Simulation summary

| compound | case | theory | remark | domain-wall propagation barrier in the absence of the defect, at equal wall area [eV] |
|---|---|---|---|---|
| N substituting for O at the 180° domain wall on (010) in ferroelectric orthorhombic (Pca2_1) HfO₂ | with the tetragonal pattern reversed and the polar layers in register, which is locally Pbca, at +1% biaxial strain across the polar axis, charge -1, defect at (0.25, 0.25, 0.25) of the non-polar parent's cell, 4-fold O site, one defect per 53 Å² of wall, wall moving with oxygen crossing the cation plane | r²SCAN+rVV10 | not checked against measurements | 0.860 |
| La_Hf + V_O complex at the (010)-plane 180° domain wall in Pca2₁ orthorhombic Hf₀.₅Zr₀.₅O₂ | X_2^- mode changes sign across the DW, polar layers unshifted (locally Pbca), [001] layered cation ordering, q = +1, pair at (0, 0, 0) and (0.25, -0.25, 0.25) in the nonpolar reference cell, O_3c site, 1 pair/53 Å² of DW, DW motion by O shifts across the cation plane | r²SCAN+rVV10 | not checked against measurements | 0.743 |
| Al substituting for Hf at the 180° domain wall on (010) in ferroelectric orthorhombic (Pca2_1) Hf₀.₅Zr₀.₅O₂ | for a defect in the -1 charge state at (0, 0, 0) of the nonpolar parent cell, one per 53 Å² of wall, cation layers alternating along c, tetragonal distortion inverted, polar layers in registry, Pbca-like wall advancing as O moves through the cation plane | PBEsol on r²SCAN+rVV10 geometries | not checked against measurements | 0.729 |
| Hf-site Y at the (011) head-to-tail 90° domain boundary in ferroelectric Pca21 Hf₀.₅Zr₀.₅O₂ | a twin that exchanges b and c, by the operation (a,c,b), cations ordered in planes that alternate along a, charge -1, defect at (0, 0, 0) of the non-polar parent's cell, one defect per 75 Å² of wall, wall moving with oxygen staying in its cation tetrahedron | PBEsol on r²SCAN+rVV10 geometries | not checked against measurements | 0.068 |
| hydrogen ion (proton) bound to O at the 180° ferroelectric domain wall on (010) in polar orthorhombic (Pca2₁) Hf₀.₅Zr₀.₅O₂ | unreversed tetragonal mode, in-register polar layers, c-layered cations, q = +1, O site (CN = 3) at nonpolar parent position (0.25, 0.75, 0.25), A_DW = 53 Å² per defect, DW motion via intra-tetrahedral O displacement | HSE06 on r²SCAN+rVV10 geometries | not checked against measurements | 0.145 |
| Al_Hf + V_O complex at the (010)-plane 180° domain wall in Pca2₁ orthorhombic HfO₂ | tetragonal distortion in antiphase across a Pbca-like boundary, polar layers not offset, net charge +1, pair at nonpolar parent coordinates (0, 0, 0) and (-0.25, -0.25, -0.25), O site of coordination number 3, 53 Å² of boundary per pair, boundary motion with O traversing the cation plane | PBEsol on r²SCAN+rVV10 geometries | not checked against measurements | 0.806 |
| F-on-O substitutional defect at the 180° ferroelectric domain wall parallel to (112̄0) in R3c LiNbO₃ | for the Y wall, with a charge-+1 defect at (0.625, 0.875, 0.25) in rhombohedral coordinates of the non-polar parent and a wall defect density of 1 per 82 Å² | PBEsol on r²SCAN+rVV10 geometries | not checked against measurements | 0.172 |
| Gd substituting for Hf at the 180° domain wall on (010) in ferroelectric orthorhombic (Pca2_1) HfO₂ | DW type: tetragonal pattern conserved with no polar-layer offset, charge: -1, defect position in nonpolar parent cell: (0, 0, 0), DW area per defect: 53 Å², DW motion: O stays in its cation tetrahedron | r²SCAN+rVV10 | not checked against measurements | 0.264 |
| F substituting for O at the head-to-tail 90° (101) domain wall in tetragonal PbTiO₃ | charge state +1, defect at fractional coordinates (0, 0.5, 0.5) of the nonpolar parent cell, one defect per 89 Å² of domain wall | PBEsol on r²SCAN+rVV10 geometries | not checked against measurements; a lower bound | 0.047 |
| Mg_Al–V_N pair at the 180° (101̄0) DW in wurtzite-phase AlN | zigzag inversion domain boundary (IDB*), charge state q = +2, defect at fractional coordinates (0.333, 0.667, 0) and (0.333, 0.667, -0.5) of the non-polar parent cell, one defect per 93 Å² of wall, planar wall motion | PBEsol on r²SCAN+rVV10 geometries | not checked against measurements | 2.868 |
| Y_Hf + V_O complex at the (010)-plane 180° domain wall in Pca2₁ orthorhombic HfO₂ | tetragonal distortion in antiphase across a Pbca-like boundary, polar layers not offset, net charge +1, pair at nonpolar parent coordinates (0, 0, 0) and (-0.25, -0.25, -0.25), O site of coordination number 3, 53 Å² of boundary per pair, boundary motion with O traversing the cation plane | r²SCAN on r²SCAN+rVV10 geometries | not checked against measurements | 0.856 |
| La substituting for Zr at the 180° domain wall on (010) in ferroelectric orthorhombic (Pca2_1) ZrO₂ | DW type: tetragonal pattern conserved with no polar-layer offset, charge: -1, defect position in nonpolar parent cell: (0, 0, 0), DW area per defect: 54 Å², DW motion: O stays in its cation tetrahedron | PBEsol on r²SCAN+rVV10 geometries | not checked against measurements | 0.098 |
| In substituting for Hf at the 180° domain wall on (010) in ferroelectric orthorhombic (Pca2_1) Hf₀.₅Zr₀.₅O₂ | for a defect in the -1 charge state at (0, 0, 0) of the nonpolar parent cell, one per 53 Å² of wall, cation layers alternating along c, tetragonal distortion inverted, polar layers in registry, Pbca-like wall advancing as O moves through the cation plane | PBEsol on r²SCAN+rVV10 geometries | not checked against measurements | 0.729 |
| H substituting for O at the 180° domain wall on (213̄0) in wurtzite ZnO | an IDB* broken by a kink at every 2.5 cells, which steps forward by shifting these kinks along, carrying one defect of charge +1 on every 89 Å² of wall | PBEsol on r²SCAN+rVV10 geometries | not checked against measurements | 0.482 |
| Sc_Al–V_N pair at the 180° (101̄0) DW in wurtzite-phase AlN | zigzag inversion domain boundary (IDB*), charge state q = +1, defect at fractional coordinates (0.333, 0.667, 0) and (-0.333, 0.333, 0) of the non-polar parent cell, one defect per 93 Å² of wall, planar wall motion | PBEsol on r²SCAN+rVV10 geometries | not checked against measurements | 2.868 |
| hydrogen ion (proton) bound to O at the 180° ferroelectric domain wall on (010) in polar orthorhombic (Pca2₁) HfO₂ | tetragonal mode in phase across the wall, in-register polar layers, +1 charge state, defect position (0.25, 0.25, 0.25) in nonpolar parent cell units, O site of coordination number 4, one defect every 53 Å² of wall, non-crossing wall motion (O within its cation tetrahedron) | PBEsol on r²SCAN+rVV10 geometries | not checked against measurements | 0.234 |
| Ti substituting for Ga at the 180° domain wall on (101̄0) in wurtzite GaN | IDB* (zigzag) domain wall, total defect charge q = +1, one per 99 Å² of wall area, no bowing or kinks during wall motion | PBEsol on r²SCAN+rVV10 geometries | not checked against measurements | 3.305 |
| In-on-Li substitutional defect at the 180° ferroelectric domain wall parallel to (112̄0) in R3c LiNbO₃ | for the Y wall, with a charge-+2 defect at (0.25, 0.25, 0.25) in rhombohedral coordinates of the non-polar parent and a wall defect density of 1 per 82 Å² | PBEsol on r²SCAN+rVV10 geometries | not checked against measurements | 0.172 |
| wurtzite AlN with a nitrogen vacancy at a 180° domain wall on the (101̄0) plane | IDB* (zigzag) domain wall, total defect charge q = +3, one per 93 Å² of wall area, no bowing or kinks during wall motion | HSE06 on r²SCAN+rVV10 geometries | not checked against measurements | 3.071 |
| Si substituting for Zr at the 180° domain wall on (100) in ferroelectric orthorhombic (Pca2_1) ZrO₂ | DW type: tetragonal pattern conserved with no polar-layer offset, charge: 0, defect position in nonpolar parent cell: (0, 0, 0), DW area per defect: 51 Å², DW motion: O stays in its cation tetrahedron | HSE06 on r²SCAN+rVV10 geometries | not checked against measurements; depends on the cell's width | 0.210 |
| C substituting for O at the 180° domain wall on (010) in ferroelectric orthorhombic (Pca2_1) Hf₀.₅Zr₀.₅O₂ | wall: locally Pbca with tetragonal pattern reversed and polar layers in register, cation order: alternating planes along c, charge: -2, defect position: (0.25, 0.75, 0.25) in nonpolar parent cell, site: O (CN 3), wall area per defect: 53 Å², wall motion: O crosses cation plane | HSE06 on r²SCAN+rVV10 geometries | not checked against measurements | 0.849 |
| Yb-on-Li substitutional defect at the 180° ferroelectric domain wall parallel to (112̄0) in R3c LiNbO₃ | for the Y wall, with a charge-+2 defect at (0.25, 0.25, 0.25) in rhombohedral coordinates of the non-polar parent and a wall defect density of 1 per 82 Å² | r²SCAN on r²SCAN+rVV10 geometries | not checked against measurements | 0.214 |
| a vacancy of O at the 180° domain wall on (010) in polar orthorhombic (Pca21) ZrO2 | with the tetragonal pattern reversed and the polar layers in register, which is locally Pbca, charge +2, defect at (0.25, 0.75, 0.25) of the non-polar parent's cell, 3-fold O site, one defect per 54 Å² of wall, wall moving with oxygen crossing the cation plane | HSE06 on r²SCAN+rVV10 geometries | not checked against measurements | 0.768 |
| Bi_Ba at the 180° (100) domain wall in tetragonal BaTiO₃ | strained to match SrTiO₃ in a and b, defect carrying charge +1 at (0, 0, 0) in units of the non-polar parent's lattice vectors, sheet density of one defect per 65 Å² of wall, wall translated with a flat profile | HSE06 on r²SCAN+rVV10 geometries | not checked against measurements; may not be converged with the cell's length | 0.413 |
| O substituting for N at the 180° domain wall on (213̄0) in wurtzite GaN | an IDB* broken by a kink at every 2.5 cells, which steps forward by shifting these kinks along, carrying one defect of charge +1 on every 87 Å² of wall | HSE06 on r²SCAN+rVV10 geometries | not checked against measurements | 1.137 |
| Y_Zr + V_O complex at the (010)-plane 180° domain wall in Pca2₁ orthorhombic ZrO₂ | tetragonal distortion in antiphase across a Pbca-like boundary, polar layers not offset, net charge +1, pair at nonpolar parent coordinates (0, 0, 0) and (0.25, -0.25, -0.25), O site of coordination number 3, 54 Å² of boundary per pair, boundary motion with O traversing the cation plane | LDA on r²SCAN+rVV10 geometries | not checked against measurements | 0.690 |
| Si_Hf + V_O complex at the (010)-plane 180° domain wall in Pca2₁ orthorhombic Hf₀.₅Zr₀.₅O₂ | X_2^- mode changes sign across the DW, polar layers unshifted (locally Pbca), [001] layered cation ordering, q = 0, pair at (0, 0, 0) and (0.25, -0.25, 0.25) in the nonpolar reference cell, O_3c site, 1 pair/53 Å² of DW, DW motion by O shifts across the cation plane | PBEsol on r²SCAN+rVV10 geometries | not checked against measurements | 0.729 |
| O in place of N at the 180° domain wall on (10-10) in wurtzite AlN | the zigzag inversion boundary IDB*, charge +1, one defect per 185 Å² of wall, wall moving held flat | r²SCAN+rVV10 | not checked against measurements | 6.034 |
| vacancy of Ba paired with a vacancy of O at the 180° domain wall on (100) in tetragonal BaTiO3 | a and b lattice-matched to SrTiO₃, defect complex of charge 0 at fractional coordinates (0, 0, 0) and (-0.5, -0.5, 0) of the nonpolar parent phase, one per 65 Å² of wall, flat-wall motion imposed | LDA on r²SCAN+rVV10 geometries | not checked against measurements; may not be converged with the cell's length | 0.350 |
| Si substituting for Al at the 180° domain wall on (112̄0) in wurtzite AlN | armchair inversion domain wall, charge state q = +1, areal defect density 1/(107 Å²), flat-wall motion | HSE06 on r²SCAN+rVV10 geometries | not checked against measurements | 2.017 |
| O vacancy at the 180° domain wall on (010) in polar orthorhombic (Pca2₁) Hf₀.₅Zr₀.₅O₂ | unreversed tetragonal mode, in-register polar layers, c-layered cations, q = +1, O site (CN = 3) at nonpolar parent position (0.25, 0.75, 0.25), A_DW = 53 Å² per defect, DW motion via intra-tetrahedral O displacement | HSE06 on r²SCAN+rVV10 geometries | not checked against measurements | 0.145 |
| Sr substituting for Hf at the 180° domain wall on (010) in ferroelectric orthorhombic (Pca2_1) Hf₀.₅Zr₀.₅O₂ | for a defect in the -2 charge state at (0, 0, 0) of the nonpolar parent cell, one per 53 Å² of wall, cation layers alternating along c, tetragonal distortion inverted, polar layers in registry, Pbca-like wall advancing as O moves through the cation plane | r²SCAN+rVV10 | not checked against measurements | 0.743 |